First-principles data

[ωB97M(2)//PBE0-D3(BJ)] the gas-phase reaction BiH2(vinyl) → BiH2 + vinyl (remark: not checked against measurements): bond dissociation enthalpy at 298 K = 239.5 kJ/mol
[r²SCAN+rVV10] a shorted capacitor of tetragonal (P4mm) BaTiO3 (001) between Pt(001) electrodes, 13 cation planes thick, ending in BaO, fcc Pt strained to fit the film, abrupt single-domain model (remark: the same calculation in HSE06 missed its lab check): electron Schottky barrier height with polarization pointing away from the interface = 0.59 eV, φBn at the interface where P points from the film into the electrode = 1.02 eV, p-type SBH (polarization away from the interface) = 1.65 eV, p-type Schottky barrier with polarisation pointing towards the interface = 1.21 eV